First-principles data

formula & space group & case & theory & out-of-plane strain normal to (001) [%] \\
\hline
ordered WFe$_3$Si$_{0.5}$Ge$_{1.5}$ & I4mm & biaxial ε$_∥$ = -1.2%, (001) plane & r2SCAN & 1.091 \\
Sc$_5$Pt$_4$Li & P4/mmm & biaxial ε$_∥$ = -2.4%, (001) plane & r2SCAN & 4.142 \\
Ca$_2$Pd$_3$AgGa$_4$ & P-4m2 & biaxial ε$_∥$ = +0.5%, (001) plane & r2SCAN & -0.729 \\
BaCuTe$_2$ & P4/nmm & biaxial ε$_∥$ = -0.5%, (001) plane & r2SCAN & 0.285 \\
ZrPt$_6$Ag & P4/mmm & biaxial ε$_∥$ = +2.4%, (001) plane & r2SCAN & -2.998 \\
GdCdAsO & P4/nmm & biaxial ε$_∥$ = -1.6%, (001) plane & PBEsol & 1.447 \\
Ba2Bi2O5 & Ima2 & -1.5% biaxial strain in the (001) plane & HSE06 & 1.150 \\
Ti$_2$FeAuCo$_2$Al$_2$ & P-4m2 & biaxial ε$_∥$ = +0.75%, (001) plane & PBEsol & -0.933 \\
SrMgAg$_5$ & I-4m2 & biaxial ε$_∥$ = +0.5%, (001) plane & r2SCAN & -0.352 \\
UPt & Cmcm & biaxial ε$_∥$ = +2.4%, (001) plane & PBEsol & -3.516 \\
Co$_2$Pt$_2$Ni$_3$Al$_7$ & P4/mmm & biaxial ε$_∥$ = -1%, (001) plane & PBEsol & 1.639 \\
Ga$_2$AlAs$_3$ & I-4m2 & biaxial ε$_∥$ = -2.4%, (001) plane & r2SCAN & 2.130 \\
PdNiAu$_6$ & I4/mmm & biaxial ε$_∥$ = +1%, (001) plane & r2SCAN & -1.738 \\
VMnAl$_2$ & P4/mmm & biaxial ε$_∥$ = +3%, (001) plane & PBEsol & -4.708 \\
V$_3$B$_2$ & P4/mbm & biaxial ε$_∥$ = -0.8%, (001) plane & r2SCAN & 0.457 \\
scheelite-type ScVO$_4$ & I4$_1$/a & biaxial ε$_∥$ = +1%, (001) plane & HSE06 & -0.944 \\